Simulation summary

With DFT-HSE06, we obtain for Mg3Cs4Br4Cl6 (space group Cmce) a calculated direct gap Eg^dir of 5.62 eV and a calculated band-gap energy (incl. SOC) of 5.51 eV.
With DFT-r2SCAN, we obtain for Ra3(PO4)2 (space group R-3m) a V/N of 15.9 Å^3/atom.